First-principles data

HSE06+D3 run on ordered PtS0.75Se1.25 (Pm, #6), 2D sheet, number of layers: 2 (remark: doubtful) finished: EA = 4.38 eV
r2SCAN+D3(BJ)-ATM run on HfSe3, 2D sheet finished: EA = 4.78 eV
HSEsol run on rhombohedral BaBiO3 (R-3), (11-20) surface, 6.2 Å film finished: EA = 3.94 eV
DFT-HSE06 run on In2O3(11-20) (R-3, #148), film 8.3 angstroms in thickness finished: EA = 5.18 eV; vs measured: In2O3 (Ia-3): electron affinity 4.5 eV
DFT-HSE06 run on Cd2GeP4Sn(100) (I-4, #82), film 14.5 angstroms in thickness finished: EA = 3.81 eV
WC run on CaCdCs2I6, thin film exposing the (10-10) face, approximately 7 Å thick, with Cl on the outermost I sites finished: EA = 2.52 eV
DFT-HSE06 run on Sr2In2O5, (100) film, about 14 Å thick (on the ordered crystal's own axes), with Ca for the outermost Sr finished: EA = 2.58 eV
DFT-HSE06 run on As2Ga3InN2(11-20) (R3m, #160), film 9.1 angstroms in thickness finished: EA = 4.34 eV
WC run on Br2Pb3S2, thin film exposing the (001) face, ~8 Å thick, indexed on the ordered crystal's axes, outermost Br replaced by I finished: EA = 3.52 eV
DFT-PBEsol run on Cd2Cl6Mg, neutral chlorine vacancy (next to 3 Cd) in a sheet, simulation box of 27 atoms (remark: doubtful) finished: EA = 4.90 eV
LAK run on RuSeTe(001) (P213, #198), film 6.2 angstroms in thickness finished: EA = 3.99 eV
DFT (LDA) run on ordered Ga0.5Al0.5P(100) (C2/m, #12), film 19.3 angstroms in thickness finished: EA = 4.26 eV
HSE12s run on Au2Ca2PSb(11-20) (P3m1, #156), film 8.9 angstroms in thickness (remark: doubtful: this k-mesh is coarse for a metal) finished: EA = 2.98 eV
DFT-r2SCAN run on AgCuIn2Te4(100) (I-42m, #121), film 9.5 angstroms in thickness finished: EA = 4.76 eV
optB86b-vdW run on ordered Sc0.5Al0.5N, thin film exposing the (001) face, thickness ≈ 8 Å, indexed as {100} in the underlying cubic cell, Ga substituted for the outermost Sc finished: EA = 4.45 eV
HISS run on I2OTa, neutral tantalum vacancy in a sheet, simulation box of 32 atoms (remark: doubtful) finished: EA = 4.95 eV
DFT-PBEsol run on CsAcS2 (R3m), (11-20) surface, 8.8 Å film finished: EA = 1.62 eV
HSEsol run on AgNO3 (P21212), (001) surface, 20.4 Å film finished: EA = 3.88 eV
HSEsol run on BaO(10-10) (P63/mmc, #194), film 11.7 angstroms in thickness finished: EA = 0.89 eV; vs measured: BaO (Fm-3m): electron affinity 1 eV (single crystal, approximate value, optical)
r2SCAN+D4 run on Cd2OSe (Pnma), (100) surface, 15.0 Å film finished: EA = 4.72 eV
DFT (LDA) run on F3Sn(001) (Fm-3m, #225), film 13.0 angstroms in thickness finished: EA = 5.32 eV
N12-SX run on AsBaFMg(100) (P4/nmm, #129), film 10.9 angstroms in thickness finished: EA = 1.98 eV
DFT-PBEsol run on MgBeSe2 (I-42d), (110) surface, 4.0 Å film finished: EA = 2.90 eV
DFT-PBEsol run on Pb4Se4SnTe(11-20) (R-3m, #166), film 4.3 angstroms in thickness finished: EA = 3.45 eV
HSEsol run on α-P4Ru(010), film 7.0 angstroms in thickness finished: EA = 4.92 eV
vdW-DF2 run on Rb5Cl4I (C2/m), (100) surface, 13.6 Å film finished: EA = 1.99 eV
r2SCAN-L run on AsCsF4(100) (C2, #5), film 11.4 angstroms in thickness finished: EA = 1.85 eV
DFT (LDA) run on ordered CdS0.5Te0.5(11-20) (R3m, #160), film 8.7 angstroms in thickness finished: EA = 4.48 eV
rSCAN run on B2Ba2MgS6(100) (C2/m, #12), film 5.0 angstroms in thickness finished: EA = 1.92 eV
DFT-HSE06 run on Cd3S3TeZn(010) (Cm, #8), film 8.3 angstroms in thickness finished: EA = 3.68 eV
r2SCAN+D3(BJ) run on stishovite (SiO2) (P42/mnm), (100) surface, 8.4 Å film finished: EA = 3.43 eV; vs measured: SiO2 (phase not stated): electron affinity 0.9 eV
DFT-HSE06 run on CdNa2Se4Si(001) (I-42m, #121), film 9.9 angstroms in thickness finished: EA = 5.36 eV